Calculated properties

Compound, Symmetry, Case, Theory, Remark, Result
TiW2NbO8, Pmmm, "neutral vacant W site (Va_{W}) (site 1 of 2), 36-atom cell", PBEsol+DMFT, -, max. long-lived d moment (PM state) 0.140 Bohr magnetons; largest instantaneous d-shell magnetic moment 1.412 Bohr magnetons
Nb5Cr4Fe, P4/mmm, -, PBEsol+DMFT, -, max. long-lived d moment (PM state) 0.478 Bohr magnetons; largest instantaneous d-shell magnetic moment 2.000 Bohr magnetons; mass enhancement factor 1.356
Ni4Al, -, "(001) film, about 7 Å thick, with Ga for the outermost Al", PBEsol+DMFT, -, max. long-lived d moment (PM state) 0.320 Bohr magnetons; largest instantaneous d-shell magnetic moment 1.008 Bohr magnetons; mass enhancement factor 2.084
SrFeO6I, P312, -, PBEsol+DMFT, not the ground state, max. long-lived d moment (PM state) 4.710 Bohr magnetons; largest instantaneous d-shell magnetic moment 4.737 Bohr magnetons